[r²SCAN+rVV10] tetragonal (P42/nmc) HfO2, clamped to the polar phase's (001) plane at -2% biaxial strain, in its own lowest orientation: effective coordination number of Hf = 6.6, mean bond length of Hf = 2.132 Å, effective coordination number of O = 3.3, mean bond length of O = 2.132 Å
[optB88-vdW//PBE0-D3(BJ)] the gas-phase reaction O2 → 2 O (remark: not checked against measurements): reaction enthalpy at 298 K = 564.8 kJ/mol